Computed values

formula; system; functional; remark; result
In-Zn-O in the amorphous phase (In:Zn at. ratio 1:5); "Zn atom (bonded to 4 O; 3.46 Å from the defect) at an O vacancy (charge 0; the missing O was bonded to 2 In and 2 Zn; nearest metals In at 1.5 Å, Zn at 2.0 Å, In at 2.5 Å, Zn at 2.5 Å and Zn at 3.3 Å)"; HSE06 on r²SCAN geometries; "such values missed their lab check; a learned potential made the glass; includes a lasting rearrangement of the glass"; QCC C_Q for Zn-67 21.7 MHz
Ga-Zn-O in the amorphous phase (Ga:Zn at. ratio 1:2); "Zn atom (bonded to 4 O; 3.92 Å from the defect) at an O vacancy (charge 0; the missing O was bonded to 1 Ga and 3 Zn; nearest metals Zn at 1.4 Å, Ga at 1.7 Å, Zn at 2.5 Å, Zn at 2.7 Å and Zn at 2.8 Å)"; r2SCAN; "such values missed their lab check; a learned potential made the glass"; "QCC C_Q for Zn-67 30.1 MHz; asymmetry parameter of the nuclear quadrupole interaction 0.52"
amorphous In-Zn oxide (In:Zn = 1:3); "Zn atom (bonded to 4 O; 3.20 Å from the defect) at interstitial H (charge -1; as H on metal; nearest metals In at 1.8 Å, Zn at 2.5 Å, Zn at 2.6 Å, Zn at 2.7 Å and Zn at 3.2 Å)"; HSE06 on r²SCAN geometries; "such values missed their lab check; a learned potential made the glass; usually not the lowest form at this charge"; QCC C_Q for Zn-67 19.6 MHz
amorphous In-Ga-Zn-O (In:Ga:Zn = 2:1:2); "Zn atom (bonded to 4 O and 1 H; to 4 O without the defect; 2.12 Å from the defect) at an O vacancy with one H 2.1 Å away (charge -1; as H on metal; the missing O was bonded to 3 In and 1 Zn; the metals nearest to the vacant site are Zn at 1.7 Å, In at 1.7 Å, In at 2.1 Å, In at 2.6 Å and Zn at 3.6 Å)"; HSE06 on r²SCAN geometries; "such values missed their lab check; a learned potential made the glass; it may ionize in a larger cell; metals trap two of the electrons, and in HSE06 such forms are almost never as stable as charge +1"; QCC C_Q for Zn-67 19.0 MHz
Ga-Zn-O in the amorphous phase (Ga:Zn at. ratio 1:1); "Zn atom (bonded to 4 O; 3.49 Å from the defect) at an O vacancy holding one H (charge -1; as H on metal; the missing O was bonded to 2 Ga and 2 Zn; nearest metals Ga at 1.1 Å, Ga at 1.7 Å, Zn at 2.3 Å, Zn at 2.4 Å and Zn at 3.5 Å)"; LAK on r²SCAN geometries; "such values missed their lab check; a learned potential made the glass; metals trap two of the electrons"; QCC C_Q for Zn-67 20.4 MHz
Ga-Zn-O in the amorphous phase (Ga:Zn at. ratio 1:5); "Zn atom (bonded to 3 O; to 4 O without the defect; 2.43 Å from the defect) at an O vacancy holding one H (charge +1; as H on metal; the missing O was bonded to 5 Zn; nearest metals Zn at 2.1 Å, Zn at 2.1 Å, Zn at 2.4 Å, Zn at 2.4 Å and Zn at 2.8 Å)"; r2SCAN; "such values missed their lab check; a learned potential made the glass"; "QCC C_Q for Zn-67 53.1 MHz; asymmetry parameter of the nuclear quadrupole interaction 0.60"
In-Zn-O in the amorphous phase (In:Zn at. ratio 2:1); "Zn atom (bonded to 4 O; 3.77 Å from the defect) at an O vacancy holding one H (charge +1; as H on metal; the missing O was bonded to 4 In; nearest metals In at 2.1 Å, In at 2.2 Å, In at 2.4 Å, In at 2.8 Å and Zn at 3.7 Å)"; HSE06 on r²SCAN geometries; "such values missed their lab check; a learned potential made the glass; the structure isn't a minimum in HSE06"; QCC C_Q for Zn-67 18.6 MHz
amorphous In-Ga-Zn-O (In:Ga:Zn = 2:1:3); Zn atom (bonded to 4 O at 1.92 to 2.08 Å), pristine, quenched model 4; LAK on r²SCAN geometries; "such values missed their lab check; a learned potential made the glass"; QCC C_Q for Zn-67 20.8 MHz
amorphous In-Ga-Zn-O (In:Ga:Zn = 5:1:6); "Zn atom (bonded to 5 O; 2.40 Å from the defect) at an O vacancy (charge +2; the missing O was bonded to 2 In and 2 Zn; nearest metals Zn at 2.1 Å, In at 2.2 Å, In at 2.3 Å, Zn at 2.4 Å and Zn at 3.2 Å)"; r2SCAN; "such values missed their lab check; a learned potential made the glass; the sign means little, as η is near 1"; "QCC C_Q for Zn-67 -18.9 MHz; asymmetry parameter of the nuclear quadrupole interaction 0.95"
amorphous In-Ga-Zn-O (In:Ga:Zn = 1:4:1); Zn atom (bonded to 4 O at 1.96 to 2.00 Å) (the higher in coupling of 2 such), pristine, quenched model 3; LAK on r²SCAN geometries; "such values missed their lab check; a learned potential made the glass"; QCC C_Q for Zn-67 19.0 MHz
In-Zn-O in the amorphous phase (In:Zn at. ratio 1:2); "Zn atom (bonded to 4 O; 3.02 Å from the defect) at interstitial H (charge -1; as H on metal; nearest metals Zn at 1.7 Å, Zn at 1.8 Å, In at 2.9 Å, Zn at 3.0 Å and Zn at 3.2 Å)"; r2SCAN; "such values missed their lab check; a learned potential made the glass; usually not the lowest form at this charge; the sign means little, as η is near 1"; "QCC C_Q for Zn-67 19.6 MHz; asymmetry parameter of the nuclear quadrupole interaction 0.93"
amorphous InGaZnO4 with a low mass density of 4.75 g cm⁻³; "Zn atom (bonded to 4 O; 2.40 Å from the defect) at two interstitial H from a split H2 (charge 0; as one H on metal and a hydroxyl; the metals nearest to either H are In at 1.7 Å, Zn at 2.4 Å, Zn at 2.4 Å, In at 2.8 Å and Zn at 3.4 Å)"; HSE06 on r²SCAN geometries; "such values missed their lab check; a learned potential made the glass; the structure isn't a minimum in HSE06; the sign means little, as η is near 1"; QCC C_Q for Zn-67 -15.2 MHz
amorphous In-Zn oxide (In:Zn = 1:1); "Zn atom (bonded to 4 O; 3.90 Å from the defect) at an O vacancy (charge +2; the missing O was bonded to 4 In; nearest metals In at 2.3 Å, In at 2.5 Å, In at 2.7 Å, In at 2.8 Å and Zn at 3.1 Å)"; r2SCAN; "such values missed their lab check; a learned potential made the glass; includes a lasting rearrangement of the glass; the sign means little, as η is near 1"; "QCC C_Q for Zn-67 12.7 MHz; asymmetry parameter of the nuclear quadrupole interaction 0.98"